Calculated properties

## hexagonal Nb$_{4}$C$_{3}$Si in P6$_{3}$/mmc, no. 194, uniaxial strain ε = -2% along [0001]
GGA-PBEsol results
uniaxial stress (tension positive): -4.535 GPa

## orthorhombic CsB$_{2}$C$_{6}$ in Amm2, no. 38, uniaxial strain ε = +1.6% along [010]
GGA-PBE results
uniaxial stress (tension positive): 4.556 GPa

## orthorhombic W$_{3}$MoO$_{12}$ in Pmm2, no. 25, uniaxial strain ε = +3% along [010]
GGA-PBEsol results
uniaxial stress (tension positive): 6.548 GPa

## Cs3CuO in P63/mmc, +1% uniaxial strain along [1-100]
GGA-PBEsol results
remark: doubtful
uniaxial stress (tension positive): 0.188 GPa

## trigonal W$_{4}$SeTe$_{7}$ in P3m1, no. 156, -3% [1-100] uniaxial strain, lateral dimensions fixed
rev-vdW-DF2 results
uniaxial stress (tension positive): -4.705 GPa

## tetragonal CoNi$_{6}$Cu in P4/mmm, no. 123, +1.6% [001] uniaxial strain, lateral dimensions fixed
GGA-PBEsol results
remark: doubtful
uniaxial stress (tension positive): 4.767 GPa

## trigonal GeGa$_{4}$Te$_{7}$ in P-3m1, no. 164, uniaxial strain ε = -1% along [1-100]
rev-vdW-DF2 results
uniaxial stress (tension positive): -0.369 GPa

## trigonal Bi$_{2}$Se in P-3m1, no. 164, +3.6% [11-20] uniaxial strain, lateral dimensions fixed
PBE+D3 results
uniaxial stress (tension positive): 1.683 GPa

## γ-TiCu in P4/nmm, no. 129, uniaxial strain ε = -0.75% along [110]
GGA-PBEsol results
remark: doubtful
uniaxial stress (tension positive): -1.528 GPa

## monoclinic Sc$_{5}$InN$_{6}$ in P2/m, no. 10, +2% [010] uniaxial strain, lateral dimensions fixed
GGA-PBE results
uniaxial stress (tension positive): 7.400 GPa

## SrCo2P2 in I4/mmm, +1.6% uniaxial strain along [001]
GGA-PBEsol results
remark: doubtful
uniaxial stress (tension positive): 0.658 GPa

## rhombohedral LaYAl$_{2}$O$_{6}$ in R32, no. 155, uniaxial strain ε = +3.6% along [11-20]
r²SCAN+D3(BJ) results
uniaxial stress (tension positive): 11.00 GPa